Calculated properties

Calculations on the reaction N-H* + AlMe2(OiPr) → N-AlMe(OiPr)* + CH4 (first ligand exchange) on Si(100)-(2×1) with one Si–NH2 and one Si–H on every dimer (same-side NH2 ordering along the row) (in-plane supercell area of 1.18 nm²) with transition-state theory on RPBE//r2SCAN+rVV10 (remark: r2SCAN+rVV10 missed its lab check on barriers) yield a log10 k for the surface reaction of the adsorbed reactant (k in s⁻¹, 100 °C) of 0.4, a log10 k for the surface reaction of the adsorbed reactant (k in s⁻¹, 200 °C) of 3.0, a log10 k for the surface reaction of the adsorbed reactant (k in s⁻¹, 300 °C) of 4.8 and a log10 k for the surface reaction of the adsorbed reactant (k in s⁻¹, 400 °C) of 6.0.
With transition-state theory on r2SCAN+rVV10, we obtain for the reaction O-HfCl3* + H2O + H2O → O-HfCl2(OH)* + HCl + H2O (co-reactant's ligand exchange; following O-H* + HfCl4 → O-HfCl3* + HCl; the grafted Hf is bonded to one O and one OH of the surface) on α-cristobalite SiO2(101) with 4.9 single silanols per nm² (1.63 nm² cell) (remark: this method missed its lab check on barriers; a lower path may exist; the products lie above the transition state; the saddle may be that of another motion) a log10 k (s⁻¹) for barrier crossing from the adsorbed state, 100 °C of -3.7, a log10 k (s⁻¹) for barrier crossing from the adsorbed state, 200 °C of -0.2, a log10 k (s⁻¹) for barrier crossing from the adsorbed state, 300 °C of 2.1 and a log10 k (s⁻¹) for barrier crossing from the adsorbed state, 400 °C of 3.7.
With transition-state theory on HSE06-D3(BJ)//r2SCAN+rVV10 with a ωB97M-V cluster correction, we obtain for the reaction SiH2Cl2(g) → SiH2Cl* + Cl* (dissociative adsorption; SiH2Cl goes to the Ge atom and Cl to the Si atom) at two bonded surface atoms (bare Si and bare Ge) on otherwise H-covered Si(110) (1.25 nm² cell) (remark: r2SCAN+rVV10 missed its lab check on barriers) a log10 k (s⁻¹) for barrier crossing from the adsorbed state, 800 °C of 10.4 and a log10 k (s⁻¹) for barrier crossing from the adsorbed state, 1000 °C of 10.6.